First-principles data

r²SCAN run on La3NiAl3Si2 (P-62m, hexagonal) finished: magnetic moment per atom = 0.00 μB per atom
r²SCAN run on Ba2MgAgZn2 (Ibam, orthorhombic) finished: magnetic moment per atom = 0.06 μB per atom
r2SCAN+rVV10 run on Np2H2BrCl3 (Pm, monoclinic) finished: magnetic moment per atom = 0.00 μB per atom
r²SCAN run on Rb2Np3HfO12 (R-3m, rhombohedral) finished: magnetic moment per atom = 0.00 μB per atom
r²SCAN run on KBaRhO3 (C2/m) finished: magnetic moment per atom = 0.00 μB per atom
r²SCAN run on Cs4AmO6 (R-3c, rhombohedral) finished: magnetic moment per atom = 0.09 μB per atom
r2SCAN+U+rVV10 run on FeSb2O3Br2 (P-1, triclinic) finished: magnetic moment per atom = 0.00 μB per atom
r2SCAN+U run on Ce2Hf2O7 (Fd-3m) finished: magnetic moment per atom = 0.18 μB per atom
r²SCAN run on Sc2Co12B7 (P-6, hexagonal) finished: magnetic moment per atom = 0.00 μB per atom
r²SCAN run on CaMn5P3 (Cmcm, orthorhombic) finished: magnetic moment per atom = 0.34 μB per atom
r²SCAN run on Rb4CaF5 (I4/m, tetragonal) finished: magnetic moment per atom = 0.00 μB per atom
r2SCAN+U run on Ba4FeRe2O12 (C2/m, monoclinic) finished: magnetic moment per atom = 0.00 μB per atom
r2SCAN+rVV10 run on KTlCuBr6 (P1, triclinic) finished: magnetic moment per atom = 0.00 μB per atom
r²SCAN run on Pa2NpO6 (P-3m1) finished: magnetic moment per atom = 0.11 μB per atom
r2SCAN+U run on RbCu2F4 (C2/c, monoclinic) finished: magnetic moment per atom = 0.00 μB per atom
r²SCAN run on MgZrCr (P4/nmm, tetragonal) finished: magnetic moment per atom = 0.00 μB per atom